We ran AM05 on SnSi7C4 (P3m1) and found that its N(E) within ~0.4 eV of EF is 0.219 states/eV per atom.
We ran DFT-PBE on ZrTaGe2 (Immm) and found that its N(E) within ~0.4 eV of EF is 0.461 states/eV per atom.
When GaSn4 (No. 68) is calculated with DFT-PBEsol, the density is 7.041 g/cm3, the average nearest-neighbor distance ⟨dNN⟩ is 2.885 angstrom, the cell parameter a is 6.445 angstrom, the lattice parameter b is 12.21 angstrom, the c is 6.531 angstrom and the mean bond length between the Ga site and its 8 nearest neighbours is 2.932 angstrom.
When a 2D sheet of HfMoSe10 is calculated with DFT (LDA), the average nearest-neighbor distance ⟨dNN⟩ is 2.504 angstrom, the out-of-plane distance between the outermost atoms is 4.695 angstrom, the cell parameter a is 3.545 angstrom, the lattice parameter b is 12.16 angstrom and the mean bond length between the Mo site and its 8 nearest neighbours is 2.594 angstrom.